TiTl2BrCl5 (I4mm, No. 107) | r²SCAN+rVV10 | thallium 6s occupation number per atom 2.0 | band center ε_6s − E_VBM of occupied Tl states -2.97 eV | thallium 6p occupation number per atom 0.7 | titanium 3d occupation number per atom 2.4 | bromine 4p occupation number per atom 5.3 | band center ε_4p − E_VBM of occupied Br states -1.31 eV
In5MgSc6 (Immm, No. 71) | r²SCAN | volume per atom 22.3 Å3/atom
AlCoSc4 (F-43m, No. 216) | r²SCAN | orbital-resolved DOS at EF for Sc 3d (eV⁻¹ per Sc atom) 0.69 | orbital-resolved DOS at EF for Co 3d (eV⁻¹ per Co atom) 0.32 | orbital-resolved DOS at EF for Al 3p (eV⁻¹ per Al atom) 0.30
SrScMg2 (P4/mmm) | r²SCAN | distance between the nearest scandium and magnesium atoms 3.15 Å | distance between the nearest strontium and magnesium atoms 3.61 Å
TiCoKSe3 (P21/m, No. 11) | r²SCAN | absolute value of the nuclear quadrupole coupling constant of cobalt 28.4 MHz | maximum cobalt nuclear quadrupole resonance (NQR) frequency 5.99 MHz | titanium electric field gradient (Vzz) -2.09 ×10²¹ V/m² | Ti-site field-gradient asymmetry parameter 0.01 | absolute value of the nuclear quadrupole coupling constant of titanium 12.5 MHz | maximum titanium nuclear quadrupole resonance (NQR) frequency 2.67 MHz
Co3Zr4 (C2/m, No. 12) | r²SCAN | enthalpy of formation -0.10 eV per atom
Bi5SnCa2 (Cmmm, No. 65) | r²SCAN+rVV10 | rigidity modulus 9.0 GPa | Young's modulus 25.5 GPa | Poisson's ratio 0.42 | volumetric mass density 8.73 g/cm³ | hydrostatic bulk modulus 50.7 GPa | universal elastic anisotropy index 3.7
Na3VSi4O11·H2O (P-1) | r²SCAN+U shifted to the HSE06 gap | 589 nm refractive index for polarization 37° off the c-axis 1.56 | refractive index for 589 nm light polarised at an angle of 41° to the b-axis 1.58 | refractive index for 589 nm light polarised at an angle of 49° to the b-axis 1.59